According to B3LYP-D4/C-PCM, the second transition state in the aqueous cleavage of the Si-H bond of SiH(SiH3)2-H (a cluster model of silicon) by HF with acetic acid (3 further explicit waters, etchant at 1 mol/L, its parts already together, associative path; at this point: Si-H breaks and 2 H transfers) has a Si-H distance (bond to the leaving group) of 1.752 Å and a magnitude of the imaginary frequency of 821 cm-1.
According to B3LYP-D4/C-PCM, the second transition state in the aqueous cleavage of the Si-H bond of SiHF2-H by F⁻ (3 further explicit waters, etchant at 1 mol/L, associative path; at this point: Si-O forms, Si-H breaks and 3 H transfers) has a Si-H distance (bond to the leaving group) of 1.636 Å, a magnitude of the imaginary frequency of 646 cm-1, a Si-O distance (forming bond) of 1.793 Å and an angle between the forming bond and the bond to the leaving group of 90 degrees.
At the B3LYP-D4/C-PCM level, the first transition state in the aqueous cleavage of the Si-H bond of Si(OH)-H on an edge of a ten-atom cage cut from silicon and capped with H, as on a (100) face (a cluster model of silicon) by OH⁻ (3 further explicit waters, etchant at 1 mol/L, associative path; at this point: Si-O forms) shows a Si-H distance (bond to the leaving group) of 1.517 Å, a magnitude of the imaginary frequency of 126 cm-1, a Si-O distance (forming bond) of 2.479 Å and an angle between the forming bond and the bond to the leaving group of 173 degrees.
According to ωB97X-D3(BJ), the prereaction complex for gas-phase formation of RhH(SiHCl2)Cl(CO) from RhCl(CO) and SiH2Cl2 by oxidative addition (OA) (triplet) has a Si-H distance (bond that the reaction breaks) of 1.46 Å, a Si-H Mayer bond order (bond that the reaction breaks) of 0.96, a Rh-Si distance (bond that the reaction forms) of 3.22 Å, a Rh-Si Mayer bond order (bond that the reaction forms) of 0.03, a Rh-H distance (bond that the reaction forms) of 3.74 Å and a Rh-H Mayer bond order (bond that the reaction forms) of 0.00.